When ordered In<sub>0.25</sub>Al<sub>0.5</sub>Ga<sub>0.25</sub>P<sub>0.75</sub>Sb<sub>0.25</sub> [#1] is calculated with DFT (PBEsol), the CBM effective mass is 0.13 m_0. We ran DFT (PBEsol) on Mg<sub>2</sub>Pd<sub>3</sub>O<sub>8</sub> [#186] (+3.38% shear strain between [1-100] and [0001]) (remark: doubtful: the k-points may have missed a band edge, or a crossing of bands) and found that its CBM effective mass is 1.46 m_0. We ran DFT (PBE) on GaAlN2 [Cm] and found that its CBM effective mass is 0.23 m_0. When YScGa<sub>2</sub>O<sub>6</sub> [#14] (-3% biaxial strain in the (001) plane, other dimensions held) is calculated with DFT-LDA, the CBM effective mass is 0.40 m_0. When Ge<sub>4</sub>N<sub>4</sub>OS [#8] (-1% biaxial strain in the (001) plane) is calculated with DFT-LDA, the CBM effective mass is 0.30 m_0. When ordered Sr<sub>0.5</sub>Ca<sub>0.5</sub>ZrO<sub>3</sub> [#25] is calculated with DFT (PBEsol), the CBM effective mass is 0.63 m_0. When ScCuO<sub>2</sub> [#156] is calculated with DFT (PBE), the CBM effective mass is 0.48 m_0. We ran DFT (PBEsol) on Ga2PAs [Cmm2] and found that its CBM effective mass is 0.07 m_0. We ran DFT (PBE) on Li<sub>2</sub>SbNbO<sub>6</sub> [#148] and found that its CBM effective mass is 0.69 m_0. When a nanosheet of YTeI is calculated with PW91, the CBM effective mass is 0.70 m_0. We ran mBJ on perovskite MgGeO<sub>3</sub> [#62] (+1.5% uniaxial strain along [001]) and found that its CBM effective mass is 0.46 m_0. We ran DFT (r2SCAN) on Ru4GeSi3 [R3] (remark: doubtful: the gap is so narrow that the bands may be inverted) and found that its CBM effective mass is 1.16 m_0. We ran PBE+D4 on O$_{2}$SSeSr$_{2}$ [Cc, no. 9] ((001)-plane biaxial strain: +1%) and found that its CBM effective mass is 0.74 m_0. We ran GLLB-SC on ordered Sn<sub>0.1</sub>Si<sub>0.4</sub>Ge<sub>0.5</sub> [#8] and found that its CBM effective mass is 0.22 m_0. When ordered PbS<sub>0.25</sub>Se<sub>0.25</sub>Te<sub>0.5</sub> [#12] is calculated with DFT-LDA (remark: doubtful: the gap is so narrow that the bands may be inverted), the CBM effective mass is 0.10 m_0. We ran DFT (PBEsol) on Mg<sub>2</sub>HgSTe<sub>2</sub> [#156] and found that its CBM effective mass is 0.09 m_0. When InGa<sub>4</sub>AlP<sub>6</sub> [#8] (+1% biaxial strain in the (100) plane) is calculated with DFT (PBEsol) (remark: doubtful), the CBM effective mass is 0.31 m_0. When AlB<sub>2</sub>N<sub>3</sub> [#36] (+1.6% biaxial strain in the (010) plane) is calculated with DFT (PBE), the CBM effective mass is 0.93 m_0. When InScZnO<sub>4</sub> [#160] (-1% biaxial strain in the (0001) plane) is calculated with DFT-LDA, the CBM effective mass is 0.27 m_0. When NaLaZr2O6 [Pmm2] (at 9 GPa) is calculated with DFT (PBE), the CBM effective mass is 0.73 m_0. When perovskite RbMnF<sub>3</sub> [#221] (+2% biaxial strain in the (001) plane) is calculated with TPSS, the CBM effective mass is 0.48 m_0. We ran r2SCAN+D3(BJ) on ordered SnSe<sub>1.25</sub>S<sub>0.75</sub> [#8] (+1% uniaxial strain along [100]) and found that its CBM effective mass is 0.37 m_0. We ran DFT (PBEsol) on ZnGa<sub>6</sub>SiN<sub>8</sub> [#111] (+1.2% shear strain between [110] and [001]) and found that its CBM effective mass is 0.19 m_0. We ran RPBE on SnSi<sub>11</sub> [#8] (remark: doubtful: the gap is so narrow that the bands may be inverted) and found that its CBM effective mass is 0.29 m_0. We ran DFT (PBE) on HfZr3O8 [Pmm2] (+3% biaxial strain in the (001) plane) and found that its CBM effective mass is 0.79 m_0. We ran DFT-LDA on SnGeBi4S8 [C2/m] and found that its CBM effective mass is 0.21 m_0. When Al5Sb4As [R3m] is calculated with DFT (PBEsol), the CBM effective mass is 0.11 m_0. When aluminium chloride [R3̄] (on the lattice of FeCl3) is calculated with rVV10, the CBM effective mass is 0.48 m_0. We ran DFT (PBEsol) on RbKSe<sub>3</sub> [#36] (on the lattice of RbKS3) and found that its CBM effective mass is 0.56 m_0. We ran PBE+D3(BJ) on ordered Cd<sub>0.75</sub>Zn<sub>0.25</sub>Se [#156] (-2.25% biaxial strain in the (0001) plane, other dimensions held) and found that its CBM effective mass is 0.08 m_0. We ran r2SCAN+rVV10 on Ga4PAs3 [Amm2] (-3% biaxial strain in the (001) plane) and found that its CBM effective mass is 0.42 m_0. When GaP0.25As0.75 (alloy, F-43m) is measured, the electron mass is 0.15 m_e (5.7e+18 carriers per cm³, 300 K, n-type, reflectivity and Faraday rotation). We ran DFT (r2SCAN) on otavite (CdCO3) [R-3c] (+0.75% biaxial strain in the (10-10) plane) and found that its CBM effective mass is 0.57 m_0.